HP3-silicon disulfide, -4.5% strain applied along the [001] axis | HSE | calculated E_gap: 4.29 eV
Pb2SnZnTe4 in Pm | HSE | calculated E_gap: 1.27 eV
BaCaAs2 in P-6m2, -1% uniaxial strain along [1-100] | HSE | calculated E_gap: 0.49 eV
BiFeLa3 in R3m, No. 160, (0001) in-plane biaxial strain of +1% | HSE | calculated E_gap: 0.00 eV